Computed values

1. W2InAgO8 [P2/c, #13], tin-for-indium substitution, growth conditions giving the lowest defect formation energy: r2SCAN with HSE06 band edges (remark: further charges may be stable) E_f(q = +1, EF = E_VBM) -0.97 eV
2. ZrS [P4/nmm, #129], neutral sulfur-site vacancy, S-rich growth conditions: r²SCAN unrelaxed E_form 3.78 eV, ΔM_net 0.0 μB
3. HfCu2Se3 [C2/m, #12], selenium-site vacancy, 4i site at (0.42, 0, 0.65): r2SCAN with HSE06 band edges luminescence band width at 300 K for capture of a hole by the defect with charge +1 0.34 eV
4. Sr7Zr(BO3)6 [R-3], (10-11) surface, ending in Sr over O, from the bulk band edges: HSE06 EA -0.12 eV